We ran rev-vdW-DF2 on the m-HfO<sub>2</sub>(-111)-supported Al_3 cluster (bare support) (lowest-lying isomer found, unreacted with the support) (remark: the same calculation in r2SCAN+rVV10 missed its lab check) and found that its energy per atom relative to the bulk metal is 0.90 eV and its binding energy per atom against free atoms (positive if bound) is 2.44 eV.

We ran RPBE + Boltzmann transport with electron-phonon scattering on D022 Al<sub>3</sub>Ti in I4/mmm (remark: the same calculation in r2SCAN missed its lab check) and found that its phonon-limited resistivity at 295 K (along a) is 10.5 μΩ cm, its phonon-limited resistivity at 295 K (along c) is 11.3 μΩ cm, its phonon-limited resistivity at 295 K (from the conductivity's mean over directions) is 10.8 μΩ cm and its electron mean free path at 295 K, as ρλ over the phonon-limited resistivity is 13.6 nm.

We ran LAK on LaRu<sub>2</sub>P<sub>2</sub> in I4/mmm (at the r2SCAN equilibrium geometry) and found that its product ρλ of resistivity and mean free path (constant mean free path, along a) is 18.0 ×10⁻¹⁶ Ω m², its product ρλ of resistivity and mean free path (constant mean free path, along c) is 9.53 ×10⁻¹⁶ Ω m² and its product ρλ of resistivity and mean free path (constant mean free path, from the conductivity's mean over directions) is 13.9 ×10⁻¹⁶ Ω m².

We ran PBEsol (partly with r2SCAN force constants) + T-matrix and Boltzmann transport on a Mg<sub>i</sub> center in bixbyite In<sub>2</sub>O<sub>3</sub> ([defect] = 1×10²⁰ cm⁻³, q = +2, ignoring scattering from mobile carriers) (remark: the same calculation in r2SCAN missed its lab check on dopants that give free carriers; the defect's scattering is probably a little low) and found that its lattice thermal conductivity at 300 K (free paths limited by boundaries to 20 nm) is 3.15 W/(m K), its lattice thermal conductivity at 300 K (free paths limited by boundaries to 100 nm) is 5.10 W/(m K) and its lattice thermal conductivity at 300 K (free paths limited by boundaries to 1000 nm) is 8.61 W/(m K).

We ran HSE06-D3//r2SCAN+rVV10 on NH<sub>3</sub> on the fluorinated rutile TiO<sub>2</sub>(110) surface carrying 5.2 terminal and 5.2 bridging F atoms per nm² (non-dissociative adsorption, θ = 0.87 nm⁻²) (remark: not checked against measurements; depends on the slab's thickness; the surface is metastable, as it has a lower form) and found that its adsorption energy (negative if bound) is -0.82 eV.

We ran rev-vdW-DF2 on the reaction IrH(CO)4(g) + 9/2 O3(g) → Ir(s) + 4 CO2(g) + 9/2 O2(g) + 1/2 H2O(g) (remark: this method missed its lab check, putting depositions too far uphill) and found that its electronic reaction energy is -17.30 eV, its reaction free energy with each gas at 1 bar (200 °C) is -19.09 eV, its reaction free energy with each gas at 1 bar (300 °C) is -19.50 eV and its reaction free energy with each gas at 1 bar (400 °C) is -19.90 eV.

We ran harmonic transition-state theory on r2SCAN+rVV10//rev-vdW-DF2 on the dissociation step *Ru(CO)<sub>2</sub> → *Ru(CO) + *CO on the (0001) facet of Ru (remark: the same calculation in rev-vdW-DF2 missed its lab check on barriers) and found that its log10 of the forward rate constant in s⁻¹ (200 °C) is 8.0, its log10 of the forward rate constant in s⁻¹ (300 °C) is 9.0, its log10 of the forward rate constant in s⁻¹ (400 °C) is 9.7 and its log10 of the backward rate constant in s⁻¹ (300 °C, per site at unit coverages) is 10.1.

When a free-standing (111) film of 8 cation layers cut from polar orthorhombic (Pca21) Hf0.5Zr0.5O2 (polar axis c, Hf and Zr in alternate planes, bare) is calculated with r2SCAN+rVV10 (remark: not checked against measurements; includes the effect of the field from its faces' net charge), the excess energy per surface area (mean of both faces, relative to the crystal) is 1.756 J/m² and the energy relative to the bulk monoclinic (P21/c) phase is 349.7 meV per cation.